Computed values

r2SCAN+SOC gives Y4Zn3Ga (R-3m) a density of electronic states g(E) within roughly 0.4 eV on either side of the Fermi level of 0.692 states/eV per atom.